compound & space group & case & method & remark & mean electron mass [m_e] & expt. \\
\hline
rhombohedral LiCa$_{2}$AgCl$_{6}$ & R3 & - & vdW-DF & - & 0.58 & - \\
2H-GaP & - & under +1.12% shear between [1-100] and [11-20] & PBEsol+D3 & doubtful & 0.18 & GaP (F-43m): electron mass = 0.25 m_e (n-type, cyclotron mass, B along [100], pulsed-field cyclotron resonance) \\
NaLiMgZrSe4 & P2/m & -1.5% uniaxial strain along [100] & DFT-PBEsol & - & 0.39 & - \\
tetragonal Na$_{2}$LaYS$_{4}$ & I-4m2 & - & DFT-PBEsol & - & 0.42 & - \\
rhombohedral InGa$_{3}$Al$_{3}$As$_{7}$ & R3m & biaxially strained by -0.75% in the (0001) plane & r²SCAN+D4 & - & 0.08 & - \\
tetragonal CO$_{2}$ & P4$_{2}$/mnm & - & HSE06+D3 & - & 0.71 & - \\
rhombohedral LaInS$_{2}$ & R-3m & biaxially strained by +3% in the (0001) plane & DFT-HSE06 & - & 0.77 & - \\
BiSb$_{3}$SeTe$_{5}$ & - & sheet, in-plane uniaxial ε = +2%, ⊥ shortest lattice translation & DFT-PBEsol & - & 0.10 & - \\
triclinic C$_{5}$H$_{5}$NO$_{3}$ & P-1 & - & HISS & - & 2.65 & - \\
montroydite (HgO) & Pnma & biaxially strained by -2.4% in the (010) plane & HSE06+D3 & - & 0.97 & - \\
BiMoN3 & Ama2 & -2% uniaxial strain along [100] & SCAN & - & 0.45 & - \\
chrysene (C$_{18}$H$_{12}$) & - & at 2 gigapascals & DFT (LDA) & - & 1.04 & - \\
monoclinic C$_{7}$H$_{7}$NO$_{2}$S$_{4}$ & P2$_{1}$/c & at 3 gigapascals & rVV10 & doubtful & 3.51 & - \\
R-Nb$_{2}$O$_{5}$ & - & biaxially strained by +1% in the (010) plane & TASK & - & 0.72 & unstrained Nb2O5 (phase not stated): electron mass = 3 m_e (density-of-states) \\
In2TaPO8 & Cmmm & at 6 GPa & DFT-PBEsol & - & 0.74 & - \\
C8H26Al2N4 & P-1 & +1% biaxial strain in the (001) plane & r²SCAN+D3(BJ)-ATM & - & 1.18 & - \\
Cl & C2/m & - & DFT (LDA) & - & 0.74 & - \\
Al4GeSb2Se & I-42m & - & DFT-r2SCAN & - & 0.17 & - \\
rhombohedral Pb$_{4}$ZnSe$_{3}$Te$_{2}$ & R-3m & - & DFT-HSE06 & - & 0.19 & - \\
rhombohedral Ag$_{2}$TeBr$_{6}$ & R-3 & - & rev-vdW-DF2 & doubtful & 0.81 & - \\
In2PbMo2O8 & R-3m & - & OFR2 & - & 1.71 & - \\
rhombohedral SrBi$_{2}$HfO$_{6}$ & R3 & - & v2-sregTM & - & 0.99 & - \\
monoclinic BaGe$_{3}$Te$_{4}$ & Pm & biaxially strained by +1.5% in the (100) plane & DFT-PBEsol & doubtful & 0.44 & - \\
cubic Kr & Fm-3m & biaxially strained by +2% in the (111) plane & PBEsol+D3(BJ)+SOC & - & 0.53 & unstrained Kr (solid, Fm-3m): electron mass = 0.5 m_e (from Wannier series of methyl iodide impurity, impurity absorption spectra) \\
monoclinic BaLaFeSnO$_{6}$ & Pc & - & DFT-r2SCAN & not the ground state & 2.10 & - \\
monoclinic ordered In$_{0.375}$Ga$_{0.5}$Al$_{0.125}$P & Pm & under +2.25% shear between [100] and [010] & DFT (LDA) & - & 0.11 & - \\
tetragonal In$_{3}$P$_{2}$As & P-4m2 & P-4m2 ordered phase, 44% dissimilar pairs & DFT-r2SCAN & - & 0.05 & - \\
rhombohedral LaH$_{2}$Br & R-3m & - & rev-vdW-DF2 & - & 2.90 & - \\
Pb2NbIrO6 & Fm-3m & - & DFT-r2SCAN & - & 0.29 & - \\
Sc3Ga2Al3P8 & Cmm2 & -0.8% biaxial strain in the (001) plane & DFT-PBEsol & - & 0.34 & - \\
trigonal MgAg$_{2}$C$_{2}$O$_{6}$ & P-3 & - & SCAN & - & 0.64 & - \\
monoclinic C$_{2}$H$_{5}$O$_{3}$Re & P2$_{1}$/c & - & r²SCAN+D3(BJ) & doubtful & 5.08 & - \\